Computed values

* amorphous In-Zn-O with In:Zn = 1:2, O atom (neighbours Zn at 1.92 Å (which has 4 O), Zn at 1.93 Å (4 O), In at 2.08 Å (6 O)), sample 4, generated by quenching, no defect introduced, smeared by 1 eV, energy axis anchored to the peak position measured for ZnO: LAK with a full core hole on r²SCAN geometries (remark: not checked against measurements; a learned potential made the glass) σ<sub>peak</sub> (O K-edge absorption, 1st of 3 peaks) 0.92 Mb, absolute height of the 2nd of 3 peaks in the oxygen K-edge absorption spectrum 0.74 Mb, maximum cross-section of the 3rd of 3 peaks in the O K-edge absorption spectrum 0.53 Mb